Computed values

- yttrium niobate (C2/m): N12-SX (remark: doubtful: it includes the strain energy of another functional's geometry) total-energy difference E − E_I41/a 73.05 meV/atom
- CaWO4 (P2/c): M06-SX (remark: doubtful: it includes the strain energy of another functional's geometry) total-energy difference E − E_I41/a 56.19 meV/atom
- lead(II) tungstate (Cmcm): HSE06 (remark: doubtful: it includes the strain energy of another functional's geometry) total-energy difference E − E_I41/a 81.21 meV/atom
- strontium tungstate (Cmc21): r2SCAN (remark: doubtful: it includes the strain energy of another functional's geometry) total-energy difference E − E_I41/a 93.76 meV/atom